* hydrogen transfer from adsorbed CHNH to the Si-terminated HfSi(210) surface (b < c < a setting) to form adsorbed HCN: r2SCAN+rVV10//rev-vdW-DF2 (remark: not checked against measurements) ΔE_rxn (species adsorbed separately) 0.20 eV
* outward diffusion of B at the Al-terminated RuAl(100) surface, 1.4 B atoms/nm², from its most stable site up to 2.15 Å deep to that on the surface: BEEF-vdW + harmonic transition-state theory on rescaled rev-vdW-DF2 geometries and vibrations (remark: not checked against measurements; metastable, as a structure with a displaced host atom lies lower) log10 k (k in s⁻¹) at 200 °C 2.8, log10 k (k in s⁻¹) at 300 °C 4.6, log10 k (k in s⁻¹) at 400 °C 5.8
* Al2O3/SiO2 (IL)/Si(001), O atom (bonded to 2 Si at 1.60 to 1.67 Å with an angle of 139°; 3.3 Å from the defect's centre; 0.8 Å into the amorphous SiO2 from the Si/SiO2 interface at the channel's lower face) at a Si dangling bond (backed by three Si) (charge -1; 0.3 Å into the Si from the Si/SiO2 interface at the channel's lower face) in a stack: r2SCAN ΔSCF on HSE06 geometries (remark: atoms' shifts narrowly missed their lab check; one small model of the interface) O 1s core-level shift relative to the same atom in the defect-free structure -0.52 eV
* amorphous Ga-Zn oxide (Ga:Zn = 2:1), Zn atom (bonded to 4 O; 3.86 Å from the defect) at interstitial H (charge -1; as H on metal; nearest metals Ga at 1.6 Å, Ga at 2.1 Å, Ga at 2.9 Å, Zn at 3.1 Å and Zn at 3.2 Å): DFT (r2SCAN) (remark: not checked against measurements; a learned potential made the glass; usually not the lowest form at this charge; includes a lasting rearrangement of the glass; without the cell's charged background, about 0.2 eV higher per unit of positive charge; with the core hole its sign may differ) initial-state chemical shift of the Zn 1s binding energy from its mean in the defect-free film 0.46 eV, initial-state Zn 1s core-level binding energy shift relative to the same atom in the defect-free structure -0.01 eV
* amorphous phase of In-Ga-Zn-O with 2:1:2 cation stoichiometry, Zn atom (bonded to 4 O; 3.17 Å from the defect) at an O vacancy (charge +2; the missing O was bonded to 2 In and 2 Zn; nearest metals Zn at 1.8 Å, In at 2.3 Å, Zn at 2.9 Å, In at 2.9 Å and Zn at 3.2 Å): DFT (r2SCAN) (remark: such values missed their lab check; a learned potential made the glass) zinc-67 quadrupolar coupling C_Q 13.6 MHz, asymmetry ηQ of the quadrupole coupling tensor 0.29
* Al3Ti (space group I4/mmm, tetragonal), 0.2 at.% excess Ti, D022 structure: PBEsol + dilute-defect thermodynamics (remark: the same calculation in r2SCAN missed its lab check on diffusion in compounds) effective activation energy of Al vacancy diffusion along the c axis at 300 °C (formation + migration) 3.22 eV, Ea = E_f + Em for diffusion along [001] mediated by Al antisite-vacancy pairs at 300 °C, effective value 9.04 eV, Ea = E_f + Em for diffusion along [001] mediated by Ti antisite-vacancy pairs at 300 °C, effective value 3.50 eV, Ea,eff for Al_i-mediated diffusion along [001] at 300 °C (formation + migration) 4.18 eV, Ea,eff for Ti_i-mediated diffusion along [001] at 300 °C (formation + migration) 4.51 eV
* surface-bound SiClN(CH3)2 on silicon-terminated NbSi2(10-12): r2SCAN+rVV10//rev-vdW-DF2 (remark: the same calculation in rev-vdW-DF2 missed its lab check) formation energy against CH4(g), NH3(g), SiH4(g), HCl(g) and H2(g) -0.57 eV
* individual Ta atom on an uncovered AlN(10-10) substrate: rev-vdW-DF2 (remark: the same calculation in r2SCAN+rVV10 missed its lab check on metal adatoms) atomic adsorption energy with respect to the isolated atom (negative means binding) -4.809 eV
* dissociation of [In(NH3)2(H2O)4]³⁺ into [In(NH3)2(OH)(H2O)3]²⁺ and H⁺ in water: ωB97M-V/SMD//B3LYP-D4 with 12 explicit outer waters (remark: this method missed its lab check; the method's mean absolute error on like measurements is 1.6 log units) dissociation constant (pKa, 25 °C) 1.4, ΔrG° at 25 °C 8.0 kJ/mol
* Rh(CO)3 adsorbed on the Rh (111) facet: rev-vdW-DF2 (remark: this method missed its lab check) E_form using solid Rh and CH4, H2O and H2 gases as references 3.37 eV
* InGaZnO4 (space group P2/m, monoclinic), V_Zn-H_i, Ga and Zn ordered in rows, charge 0, spin 1/2, about C1 symmetry, nucleus: In with 6 O at 2.14 to 2.24 Å, 3.08 Å from the atom with the most spin: PBEsol on HSE06 geometries (remark: this charge is never the stable one; the isotropic part lacks core polarization) ¹¹⁵In isotropic hyperfine constant -18.8 MHz, ¹¹⁵In dipolar hyperfine coupling T (A∥ = A_iso + 2T) -0.38 MHz
* non-crystalline Al2O3 with 7.2 surface OH groups per square nanometer, reaction O-H* + MoO2Cl2 → O-MoO2Cl* + HCl at a full inhibitor layer of aniline (bound by aniline + OH* → C6H6N* + H2O; 4.5 per nm²), 1.11 nm² cell, gas at 10 Pa: transition-state theory on r2SCAN+rVV10 (remark: not checked against measurements; an unconfirmed saddle; one patch of a glass that a learned potential made; the slab has a lower form; with estimated vibrations) log10 of the net rate per site in s⁻¹ at 250 °C, for this reaction in the absence of competing ones -15.9, log10 of the net rate per site in s⁻¹ at 400 °C, for this reaction in the absence of competing ones -12.4, log10 of the net rate per site in s⁻¹ at 550 °C, for this reaction in the absence of competing ones -10.1
* NH3 adsorbed on Ir(111), with a quarter layer of O in fcc hollows (2×2), coverage 0.98 per nm², intact: r2SCAN+rVV10 substrate deformation energy E_def,sub 0.09 eV, adsorbate distortion energy 0.01 eV, interaction energy of adsorbate and substrate frozen in their adsorbed geometries -1.84 eV, Ec^nl contribution to E_ads -0.22 eV, ΔE_ZPE on adsorption 0.15 eV, highest harmonic wavenumber of the adsorbate 3517 1/cm
* bilayer of WSSe (S-W-Se from the bottom) on WSSe (Se-W-S from the bottom) in AbA AcA stacking, sites lettered from the bottom, anions in capitals: DFT (LDA) (remark: not checked against measurements) total energy referenced to the AbA BaB-stacked structure 66.45 meV per unit cell, distance from the top atomic plane of the lower layer to the bottom atomic plane of the upper layer 3.604 Å
* gas-phase dissociative ionization e⁻ + HfEtCl → HfCl⁺ + C2H5 + 2 e⁻: B2GP-PLYP-D3(BJ)//ωB97X-D3(BJ) (remark: not checked against measurements; the spin-orbit correction may lower a closed shell slightly too much) thermodynamic threshold energy at 0 K 9.92 eV
* the gas-phase dissociative electron attachment e⁻ + WFCl3 → WCl3 + F⁻: B2GP-PLYP-D3(BJ)//ωB97X-D3(BJ) (remark: not checked against measurements) thermodynamic threshold energy at 0 K 1.75 eV